S₅Sc₅Se(100) surface in C2/m, 10.9 Å thick film by v2-sregTM → workfunction 3.53 eV
GeHf₃N₂ in P6₃/mmc by MACE-MPA-0 (machine-learned potential) → Voigt–Reuss–Hill shear modulus 91.46 GPa, modulus of elasticity (Hill average) 237.0 GPa, C11 301.6 GPa, C12 132.3 GPa, C13 150.0 GPa, C33 274.1 GPa
CuHfS₃Tl in Cmcm, bromine substituting for sulfur (Br_S) (3-fold site), substitution level 1/18 by PET-OMat-S (machine-learned potential) → ΔE_sub 0.25 eV
Co(0001) surface in R3̄m, 14.7 Å thick film by r2SCAN+rVV10 → magnetic moment per atom 1.86 μ_B/atom